Simulation summary

Calculations on VO2 (space group No. 102) (transition: Curie) with r²SCAN yield an energy of disordered spins above the order of 113 meV per spin, a share of their size that disordered spins keep of 81 % and a change of pressure as the spins disorder of 0.4 GPa. With r²SCAN, we obtain for FePdP (space group No. 189) (transition: Néel) an energy of disordered spins above the order of 90 meV per spin, a share of their size that disordered spins keep of 96 % and a change of pressure as the spins disorder of -0.5 GPa.